Calculated properties

1. bare ruthenium(0001), reaction Ru(EtCp)2 → C14H17Ru* + H* (by C-H scission; Ru(EtCp)2 = bis(ethylcyclopentadienyl)ruthenium) at a full inhibitor layer of butyltrihydroxysilane (bound by Si(nBu)(OH)3 → SiC4H11O3* + ½ H2; 5.1 per nm²), 1.57 nm² surface unit cell, gas-phase pressure of 10 Pa: transition-state theory on rev-vdW-DF2//r²SCAN+rVV10 (remark: not checked against measurements; from a constrained structure, not a true saddle; the final products' energy is unknown; with estimated vibrations) log10 of the net rate per site in s⁻¹, ignoring competing reactions (150 °C) -54.1, log10 of the net rate per site in s⁻¹, ignoring competing reactions (250 °C) -44.1, log10 of the net rate per site in s⁻¹, ignoring competing reactions (350 °C) -37.3
2. amorphous Si3N4 surface with 4.3 NH2 nm⁻² and 4.3 NH nm⁻², reaction [C5H7O2]* + Ru(PhEt)(Et-chd) → [C5H7O2]Ru(PhEt)* + Et-chd (Ru(PhEt)(Et-chd) = (1-ethyl-1,4-cyclohexadiene)(ethylbenzene)ruthenium) at a full inhibitor layer of acetylacetone (enol) (bound by Hacac + NH2* → C5H7O2* + NH3; 3.4 per nm²), 1.16 nm² surface unit cell, gas-phase pressure of 10 Pa: transition-state theory on rev-vdW-DF2//r²SCAN+rVV10 (remark: not checked against measurements; crowded by its periodic images; from a constrained structure, not a true saddle; its edge-sharing tetrahedra may be unusually reactive; one patch of a glass that a learned potential made; the products lie above the transition state; the slab has a lower form; with estimated vibrations) log10 of the net rate per site in s⁻¹, ignoring competing reactions (150 °C) -22.2, log10 of the net rate per site in s⁻¹, ignoring competing reactions (250 °C) -17.1, log10 of the net rate per site in s⁻¹, ignoring competing reactions (350 °C) -13.7